Simulation summary

| formula | symmetry | system | method | remark | result |
|---|---|---|---|---|---|
| amorphous In-Ga-Zn oxide (In:Ga:Zn = 1:4:1) | - | In atom (bonded to 6 O at 2.02 to 2.44 Å), defect-free, quenched sample 4 | HSE06 on r2SCAN geometries | such values missed their lab check, which had only other elements; a learned potential made the glass | ¹¹⁵In C_Q -301 MHz |
| hydroxylated (-111) surface of monoclinic HfO2 with 2.3 terminal OH/nm² and 2.3 bridging OH/nm² | - | band of the antisymmetric C-H stretch of CH2 bonded to C and Si (mixed with the antisymmetric C-H stretch of CH2 bonded to two C; one mode per cell) at the reacting site after the step O-H* + Si(nPr)Cl3 → O-Si(nPr)Cl2* + HCl, supercell cross-section 1.3 nm² | PBEsol | the product may have lower forms | avg. bond length (stretching bonds) 1.107 angstrom |
| Si–C scission (cluster: Si(OH)3-CH3, model for: low-k OSG, etchant: aq. HF2⁻) | - | 2 additional explicit water molecules, 1 M etchant, direct pathway without an adduct, not the lowest path found | ωB97M-V/C-PCM//B3LYP-D4 | this method missed its lab check | ΔG‡(25 °C, largest rise from reactants or any earlier minimum) 169.0 kJ mol⁻¹ |
| alpha-Al2O3 | R-3c | C on O's site next to Ge on Al's site, charge +1, spin 1, about C1 symmetry, nucleus: O with 4 Al at 1.86 to 2.00 Å, 2.68 Å from the atom with the most spin | HSE06 | - | PAW-sphere p spin population of the atom 0.033 electrons |
| monoclinic gallium sesquioxide | - | Hf-Fe pair (Hf_{Ga}–Fe_{Ga}), charge +1, spin 5/2, on the Ga site with 6 O at a mean 2.00 Å and the Ga site with 6 O at a mean 2.00 Å, about C1 symmetry, nucleus: Fe with 6 O at 1.92 to 2.18 Å, part of the defect and with the most spin | DD-PBE0 on HSE06 geometries | transition-metal guests' couplings missed their lab check; the orbital term is left out, and may be large | isotropic component of the ⁵⁷Fe A tensor -21.2 MHz; iron-57 axial hyperfine constant (A∥ − A_iso)/2 0.08 MHz |
| clean rutile SnO2(110) | - | ordered monolayer of the phosphonic acid C11H25O3P (R-PO(OH)2 → RPO3H* + H*, R = undecyl, H* on a surface anion), molecular coverage 4.66 nm⁻², 2 per periodic cell | optB88-vdW on rev-vdW-DF2 geometries | this kind of calculation missed its lab check; sensitive to the slab's thickness; such changes were mostly too negative; not every molecule is bonded to the surface; a proton has passed between the heads, so the equation gives their average form | WF shift vs. uncoated substrate (flat-band vacuum-level step) -1.46 eV |
| vanadium metal | Im-3m | interstitial Cl, most favorable site, Cl 6-fold coordinated to V, μ_Cl referenced to HCl consumed and H2 formed | r2SCAN+rVV10 on rescaled r2SCAN geometries | not checked against measurements; run without spin, though r2SCAN would give the crystal moments | E_sol (no ZPE) 1.54 eV; heat of solution with the ZPE correction calculated in r2SCAN 1.57 eV |
| the aqueous cleavage of the Si-N bond of Si(NHSiH3)(NH2)2-NH2 (a cluster model of silicon nitride) by acid hydrolysis with H3O⁺ | - | 3 further explicit waters, etchant at 1 mol/L, associative path | ωB97M-V/C-PCM//B3LYP-D4 | this method missed its lab check | activation free energy from the separated reactants to the first transition state (Si–O bond formation) at 25 °C -11.0 kJ mol⁻¹; ΔG(INT1, adduct) at 25 °C relative to separated reactants -21.8 kJ mol⁻¹; relative free energy at 25 °C of the adduct formed as the second intermediate, with the sum of the isolated reactants set to zero -8.3 kJ mol⁻¹; relative free energy ΔG of the adduct INT3 at 25 °C with the separated reactants as reference 2.8 kJ mol⁻¹; G_rel of the 4th intermediate (adduct, 25 °C, separated reactants as reference) -76.0 kJ mol⁻¹ |
| β-Si3N4 | P63/m | B on Si's site next to O on N's site, on the N site with 3 Si neighbours at a mean 1.74 Å, net spin 1 μB at charge -1 and 0 μB at charge -2, in a metastable form at charge -1 | HSE06 | one charge is never the lowest (negative U); the pair isn't bound at some charges; such barriers missed their lab check, and real ones can be far lower | ΔE_b for electron capture, q = -1 (classical, from potential energy curves along the configuration coordinate) 0.00 eV; Marcus barrier for electron capture in charge state -1 0.00 eV; E_b (Marcus), hole capture, q = -2 0.81 eV |
| amorphous In-Ga-Zn-O (In:Ga:Zn = 2:3:1) | - | Ga atom (bonded to 5 O at 1.89 to 2.19 Å), melt-quench model no. 5, without defects | r²SCAN | such values missed their lab check; a learned potential made the glass | ⁷¹Ga quadrupole coupling C_Q (eQV_zz/h) -7.6 MHz; quadrupolar asymmetry parameter η_Q 0.77 |
| gaseous NCl3 | - | name: nitrogen trichloride | binary-encounter-Bethe (BEB) theory on G0W0 levels//ωB97X-D3(BJ) | not checked against measurements | σ_ion (total, electron impact, 12 eV) 0.162 Å²; σ_ion (total, electron impact, 15 eV) 1.51 Å²; σ_ion (total, electron impact, 20 eV) 4.20 Å²; σ_ion (total, electron impact, 30 eV) 8.00 Å²; σ_ion (total, electron impact, 50 eV) 11.2 Å²; σ_ion (total, electron impact, 70 eV) 11.8 Å² |
| antipolar orthorhombic (Pbca) HfO2 with Gd on 6.25% of the cation sites and compensating vacancies on 1.56% of the O sites | - | clamped to the polar phase's (001) plane at +2% biaxial strain, in its own lowest orientation, one quasi-random Hf30Gd2O63 cell | HSE06 on r2SCAN+rVV10 geometries | not checked against measurements; 4f levels left out | computed bandgap energy (counting any defect levels) 5.5 eV |
| gaseous W(SiF2CH3)(CH3)5 | - | - | ωB97X-D3(BJ) | - | permanent electric dipole moment (μ) 2.86 D |
| TiN | Fm-3m | open step along [11-2] on the N-ended (111) surface, unreconstructed, one layer high, from the vicinal (243) surface with terraces 8.9 Å wide, second lowest-energy edge termination in PBEsol at midway chemical potentials, whose least coordinated atom is N with 2 neighbours, stoichiometric | r2SCAN+rVV10 on rescaled PBEsol geometries | such dipoles came out smaller than the few measured ones | dipole moment per step-edge period μ_step (positive for a work function decrease) 0.788 D |
| W(CO)6 on unpassivated, bare Ni(111) | - | molecular adsorption, coverage 1.20 nm⁻² | rev-vdW-DF2 | the same calculation in r2SCAN+rVV10 missed its lab check; at best metastable, as a reacted form is lower in r2SCAN+rVV10 | adsorption energy E_ads (negative = exothermic) -2.26 eV |
| gaseous GaCl(OH) | - | name: chloro(hydroxo)gallium | G0W0@ωB97X-D3(BJ)//ωB97X-D3(BJ) | not checked against measurements | binding energy of the occupied level numbered 7 from the HOMO, degenerate sets counted once 14.5 eV; binding energy of the occupied level numbered 8 from the HOMO, degenerate sets counted once 17.1 eV; binding energy of the occupied level numbered 9 from the HOMO, degenerate sets counted once 24.6 eV; binding energy of the occupied level numbered 10 from the HOMO, degenerate sets counted once 24.9 eV; binding energy of the occupied level numbered 11 from the HOMO, degenerate sets counted once 27.2 eV; binding energy of the occupied level numbered 12 from the HOMO, degenerate sets counted once 27.3 eV |